DFT results

gaseous ZrCl3(dmae), name: trichloro(2-dimethylaminoethoxo)zirconium; ωB97M-V//ωB97X-D3(BJ); contribution of zirconium 4d atomic orbitals to the molecular orbital holding the excess electron in the relaxed anion: 73 %; contribution of chlorine 3p atomic orbitals to the molecular orbital holding the excess electron in the relaxed anion: 11 %; contribution of zirconium 5s atomic orbitals to the molecular orbital holding the excess electron in the relaxed anion: 6 %; excess-electron orbital weight outside the occupied free-atom shells (relaxed anion): 9 %; excess-electron orbital RMS radius (optimised anion): 1.7 Å